Ca₂Ni₄InSi₃ (calcium nickel indium silicide) [P4̄m2] by HSEsol => density of states within about 0.4 eV of the Fermi level 0.424 states/eV per atom
Ca5Mg [P-62m], neutral Ca vacancy (next to 9 Ca and 3 Mg), 36-atom cell, Mg-rich by OFR2 (remark: doubtful: it includes the strain energy of another functional's geometry) => defect formation energy 0.98 eV
Ag4Cu [Cmcm], (001) surface, 6.0 Å film by EAM (force field) => surface energy 0.96 J/m2
TaPtS₂Se₂ [Cm], two-dimensional (2D) nanosheet, 1 monolayer by HSE06+D3(BJ) => density of states within about 0.2 eV of the Fermi level 0.559 states/eV per atom
Ca2MgS3 [Immm], (010) surface, 13.8 Å film by rMS-RPBEl => ionization energy 4.90 eV
CsK2At3 [P-3m1] by MS-PBEl (remark: doubtful: it includes the strain energy of another functional's geometry) => energy of formation -1.60 eV/atom
Mg-Pd-Au compound Mg₄PdAu₂, thin (0001)-oriented layer, film thickness ~15 Å, plane indexed on the ordered lattice by rev-vdW-DF2 => density of states within about 0.2 eV of the Fermi level 0.367 states/eV per atom
P₂S₅ [C2/c], Cl_S defect (site 2 of 3), site fraction 1/40 by DFT-LDA => net spin moment of the cell 1 μB, largest spin moment on one atom 0.321 μB